Computed values

We ran RPBE on trigonal GaAlAs2 (P3m1) and found that its calculated Eg^dir is 0.560 eV.
We ran PBEsol+D3(BJ) on rhombohedral MgZnO2 (R3m) (biaxial ε∥ = +1.2%, (0001) plane) and found that its volume is 11.8 Å3/atom.
When monoclinic LiAgFeTe2 (C2/m) (at 3 GPa) is calculated with DFT-LDA (remark: not the ground state), the electronic density of states near the Fermi level (within about 0.2 eV) is 1.024 states/eV per atom, the spin polarisation near the Fermi level is -70.44 % and the largest single-site spin moment (m_max) is 2.667 Bohr magnetons.
We ran GGA-PBE on tetragonal Pb2NbZrO6 (P4/mmm) (constrained to the Pb2NbTiO6 lattice) (remark: without LO-TO splitting) and found that its ω_max(Γ) is 749 cm-1.
When monoclinic WTiO4 (C2/m) (biaxial ε∥ = -1.5%, (001) plane) is calculated with GGA-PBE (remark: doubtful: the gap is so narrow that the bands may be crossed or inverted), the calculated electronic band gap is 0.06 eV.
We ran DFT-LDA on hexagonal ScIn2AlO6 (P-6m2) and found that its volume is 11.6 Å3/atom.
When orthorhombic Pb4SSe3 (Pmm2) is calculated with rev-vdW-DF2, the heat of formation is -0.59 eV/atom.
When orthorhombic Al3N2P (Imm2) is calculated with GGA-PBE, the lowest q = 0 optical phonon frequency ν_opt (minus sign if imaginary) is 168.6 cm-1.